dissociation of adsorbed CH₃NC(CH₃)(O)NCH₃ into adsorbed N,N'-dimethylacetamidinate and O on Co(0001), Me-amd: N,N'-dimethylacetamidinate / optB88-vdW//rev-vdW-DF2 (remark: not checked against measurements) / reaction energy with each species adsorbed separately: -1.32 eV
rutile germanium dioxide, silicon-on-germanium substitution next to a germanium-site vacancy, charge -2, spin 1, about C1 symmetry, nucleus: O with 2 Ge at 1.77 to 1.78 Å, 2.91 Å from the atom with the most spin / HSE06 / isotropic hyperfine parameter a for ¹⁷O: -3.60 MHz / ¹⁷O anisotropic hfi parameter (A∥ − a)/2: -1.65 MHz / spin density integrated over the atom's Voronoi cell: 0.018 electrons / s contribution to the site's PAW-sphere spin magnetisation: 0.001 electrons / PAW-sphere p spin population of the atom: 0.016 electrons
insertion W(CH₃)₆(g) + SiF₂(g) → W(SiF₂CH₃)(CH₃)₅(g) / PBE0-D3(BJ)//ωB97X-D3(BJ) (remark: the same calculation in ωB97M-V missed its lab check on transition metals' reaction enthalpies) / ΔrH(298 K): -226.3 kJ/mol
ZrS₂ monolayer on a polar CuBiP₂S₆ monolayer, √3×√3-on-1×1 heterostructure, rotation angle θ = 30°, misfit strain in the polar layer, which is polarized toward the ZrS₂ on its Cu-containing side / optB86b-vdW (remark: not checked against measurements; this method probably binds layers somewhat too strongly) / interlayer cohesive energy: 21.69 meV/Å^2
pristine anatase TiO₂(101), O atom (bonded to C, and to Ti of the surface; one of 2 alike) of intact adsorbed Mo(CO)6, at a coverage of 0.86/nm² / PBEsol ΔSCF on r2SCAN+rVV10 geometries (remark: not checked against measurements) / ΔEB(O 1s) vs. O bonded to C in gas-phase molybdenum hexacarbonyl: -0.41 eV
hydroxylated bixbyite Y₂O₃(111) surface with 3.1 bridging OH groups per nm², O atom (in CH3O3S; bonded to S, and to Y of the surface; one of 3 alike) of the adsorbed product of the step OH* + MeSO3H → O3SMe* + H2O, at a coverage of 0.52/nm² / HSE06 ΔSCF on r2SCAN+rVV10 geometries (remark: not checked against measurements; the product may have lower forms) / O 1s binding energy shift relative to O bonded to S in gas-phase methanesulfonic acid: -1.69 eV
vanadium disilicide (space group P6₂22), suspended (101̄1)-oriented film, 0.41 nm in thickness,, 9 atomic planes thick, silicon outermost on each side, initially 0.60 Å from the silicon plane beneath / r²SCAN (remark: not checked against measurements; magnetic here, unlike the bulk, perhaps spuriously) / per-atom excess energy E_exc vs. bulk (0 K, extra atoms vs. diamond Si): 0.804 eV per atom / excess energy normalized by nominal surface area (T = 0 K, extra atoms referred to diamond-phase Si): 2.10 J m-2
nitrogen diffusing along a symmetric Σ3 (112)[11̄0] tilt grain boundary in BCC tantalum / RPBE (remark: the same calculation in r2SCAN missed its lab check) / segregation energy from the Ta lattice interior, most stable bulk site as reference (negative = stable segregation): -0.38 eV
clean IrO₂(110), etch step *OH + *OH → *O + H2O(g) (H2O forming from OH and a neighbouring OH; once the site has reacted with 2 HBr), 1.20 nm^2 surface supercell / r2SCAN+rVV10 (remark: not checked against measurements; the initial surface may have a lower form) / barrier height: 2.77 eV / reverse reaction barrier with the products still adsorbed: 1.28 eV
amorphous In₃GaZn₂O₈ with an amorphous Al₂O₃ overlayer, O atom (bonded to 3 Al at 1.79 to 1.85 Å; 2.5 Å from the defect's centre; 5.3 Å into the amorphous Al2O3 from the other interface) at an O vacancy (charge 0; 5.2 Å into the amorphous Al2O3 from the interface) in a stack / HSE06 ΔSCF (remark: atoms' shifts narrowly missed their lab check; one small model of the interface) / O 1s binding energy shift relative to the average inside the defect-free amorphous Al₂O₃: 0.04 eV
an SnS-type monolayer of SnSiSeTe (Si and Te above, Sn and Se below), relaxed from a polar start / PBEsol with spin-orbit coupling (remark: not checked against measurements; another form is lower than the polar one) / computed band-gap energy: 0.23 eV
amorphous In-Ga oxide (In:Ga = 1:5), O atom (bonded to 1 In and 3 Ga at 1.90 to 2.20 Å), defect-free, quenched sample 7 / r2SCAN with semicore states (remark: such values missed their lab check; a learned potential made the glass) / ¹⁷O quadrupole coupling C_Q (eQV_zz/h): 3.15 MHz
α-cristobalite SiO₂(101) surface with 4.9 single silanols/nm², etch step (*CH2)(*O)2SiF + H(g) → (*CH2)(*O)SiHF + *O• (H• breaking the Si-O back bond, from the Si side; CH2 in place of one of the site's O neighbours), supercell cross-section 1.63 nm² / r2SCAN+rVV10 (remark: the saddle may be that of another motion; charges from the smooth valence density) / net atomic charge of the reacting O in the TS from Bader analysis: -0.88 e / net atomic charge of the reacting Si in the TS from Bader analysis: 3.00 e / net atomic charge of the reacting H in the TS from Bader analysis: -0.65 e
amorphous indium gallium zinc oxide with an atomic ratio of In:Ga:Zn = 1:4:1, O atom (bonded to 1 In, 1 Ga and 1 Zn; 3.00 Å from the defect) at an O vacancy (charge 0; the missing O was bonded to 1 In and 2 Ga; nearest metals Ga at 1.3 Å, In at 1.9 Å, Ga at 2.0 Å, Zn at 3.3 Å and Ga at 3.4 Å) / HSE06 on r2SCAN geometries (remark: such values missed their lab check; a learned potential made the glass) / ¹⁷O quadrupole coupling C_Q (eQV_zz/h): 5.41 MHz
CHCHCH adsorbed on the Ir(100) surface / RPBE//rev-vdW-DF2 (remark: the same calculation in rev-vdW-DF2 missed its lab check) / formation energy relative to CH₄(g) and H₂(g): 2.75 eV
CH₃(ads) on O-precovered Mo(110) with an O areal density of 8.0 × 10^14 cm⁻², cell cross-section 1.12 nm^2 / r2SCAN+rVV10//rev-vdW-DF2 (remark: the same calculation in rev-vdW-DF2 missed its lab check on clean surfaces) / adsorption energy (negative values indicate binding): -2.25 eV / change in adsorption energy relative to the clean surface (positive = weaker binding): 0.40 eV